Computed values

Q: What does r²SCAN give for NiAs-type NiTe?
A: The bulk modulus is 53 GPa.
Experiment gives NiTe (P63/mmc) a bulk modulus of 103 GPa.

Q: What does r²SCAN give for monoclinic Zn2HgSb3 (P21/c)?
A: The bulk modulus is 47 GPa.

Task: estimate the r2SCAN+rVV10 result for rhombohedral Y2Se3 (R-3c).
Answer: bulk modulus 66 GPa

Task: estimate the r2SCAN+rVV10 result for cubic TlKCs2F6 (Fm-3m).
Answer: bulk modulus 39 GPa

Task: estimate the GGA-PBEsol result for monoclinic Sc17CO6N10 (C2/m).
Answer: bulk modulus 203 GPa

Q: What does r2SCAN+rVV10 give for monoclinic TaO2 (C2/m)?
A: The bulk modulus is 200 GPa.

Q: What does r²SCAN give for trigonal HfMgN2 (P3m1)?
A: The bulk modulus is 183 GPa.

Q: What does r2SCAN+U give for rhombohedral NiHg3K2O6 (R-3)?
A: The bulk modulus is 58 GPa.

Q: What does r²SCAN give for orthorhombic GaBe4O4N (Imm2)?
A: The bulk modulus is 206 GPa.

Q: What does r2SCAN+U give for tetragonal Cu3TlO2 (I4/mmm)?
A: The bulk modulus is 40 GPa.

Q: What does r²SCAN give for orthorhombic SnRbF3 (Pnma)?
A: The bulk modulus is 17 GPa.

Q: What does r²SCAN give for orthorhombic HgAgBa3KSb2 (Pmm2)?
A: The bulk modulus is 26 GPa.

Q: What does r2SCAN+rVV10 give for monoclinic SnSr3I2 (C2/c)?
A: The bulk modulus is 23 GPa.

Task: estimate the r²SCAN result for LiNi4O5 (C2/m).
Answer: bulk modulus 187 GPa

Task: estimate the r²SCAN result for tetragonal SnIn2CaN4 (I-42m).
Answer: bulk modulus 124 GPa

Task: estimate the r²SCAN result for hexagonal Be4W3C5 (P-6m2).
Answer: bulk modulus 313 GPa

Task: estimate the r²SCAN result for HfIr6InB (P4/nmm).
Answer: bulk modulus 283 GPa

Task: estimate the r²SCAN result for rhombohedral InTlSe2 (R3m).
Answer: bulk modulus 45 GPa

Task: estimate the r²SCAN result for rhombohedral Al10Li9O19 (R3).
Answer: bulk modulus 146 GPa

Task: estimate the r²SCAN result for monoclinic ScOF (P21/c).
Answer: bulk modulus 156 GPa

Q: What does r²SCAN give for chalcopyrite SnMgSb2?
A: The bulk modulus is 40 GPa.

Task: estimate the r²SCAN result for tetragonal Mn4La2BaAs4O2 (I4/mmm).
Answer: bulk modulus 63 GPa

Q: What does r²SCAN give for hexagonal NiYSb (P63mc)?
A: The bulk modulus is 97 GPa.

Q: What does r²SCAN give for rhombohedral Au12Pd5La2 (R-3m)?
A: The bulk modulus is 129 GPa.